Simulation summary

With LDA, we obtain for Re1 S4 Ti1 in P-6m2, #187 a calculated band-gap energy of 0.00 eV.
Calculations on C1 Si3 in R3m, #160 with rVV10 yield a calculated band-gap energy of 0.00 eV.
With LDA, we obtain for Cl1 O8 Pb2 Se2 V1 in P21, #4 a calculated band-gap energy of 1.21 eV. In experiments on Cl1 O8 Pb2 Se2 V1 (monoclinic), the band gap is 2.41 eV.
With GGA-PBE, we obtain for ordered MnGa0.5Al0.5Ge in P4mm, #99 ((110) in-plane biaxial strain of -2.4%) a calculated band-gap energy of 0.00 eV.
Calculations on SnO2 in Imma with revPBE+D3(BJ) yield a calculated band-gap energy of 1.65 eV. Experimentally, SnO2 (P42/mnm) has a band gap of 3.5 eV (approximate).
With r²SCAN, we obtain for Sr2RuSnO6 in I4/m (at 5 GPa) (remark: doubtful: so small a gap may close between the k-points) a calculated band-gap energy of 0.10 eV.
Calculations on K2 O6 Sb1 Ta1 in R-3, #148 (lattice fixed to that of Ag2TaSbO6) with HSE06@PBE yield a calculated band-gap energy of 4.82 eV.
Calculations on w-BN in P63mc, #186 with r2SCAN+D3(BJ)-ATM yield a calculated band-gap energy of 5.74 eV. Measurements on BN (phase not stated) find a band gap of 6.0 eV.
With HSE06@PBE, we obtain for Ge2 N4 Si1 in P21/m, #11 a calculated band-gap energy of 4.42 eV.
Calculations on Rh1 Ru2 in P-3m1, #164 with GGA-PBEsol yield a calculated band-gap energy of 0.00 eV.
Calculations on B2 Fe1 Ni1 in Amm2, #38 ((001) in-plane biaxial strain of -0.5%) with GGA-PBEsol yield a calculated band-gap energy of 0.00 eV.
Calculations on cubic BaTiO3 (+1.5% (001) biaxial strain, out-of-plane dimension fixed) with GW (G0W0@LDA) yield a calculated band-gap energy of 2.99 eV. In the lab, unstrained BaTiO3 (Pm-3m) shows a band gap of 3.41 eV (thermal gap from high-temperature equilibrium conductivity (above 600 C), conductivity minimum vs PO2).
Calculations on a two-dimensional structure of Ge1 Mg1 O4 Sn2 (uniaxial Δa/a0 = +1.6% at fixed transverse dimensions, with a the shortest lattice vector) with HSE06@PBE yield a calculated band-gap energy of 3.36 eV.
Calculations on Al1 Ba2 O6 Ta1 in P4/mmm, #123 with LDA (remark: doubtful) yield a calculated band-gap energy of 0.70 eV.
With PW91, we obtain for Ag5 Cu1 Sn2 in Pmm2, #25 (uniaxially strained by -1.5% along [100]) a calculated band-gap energy of 0.00 eV.
Calculations on In2PBr in Pmn21 (+3% uniaxial strain along [100]) with HSE06@PBE (remark: doubtful: the k-points may have missed a band edge, or a crossing of bands) yield a calculated band-gap energy of 0.81 eV.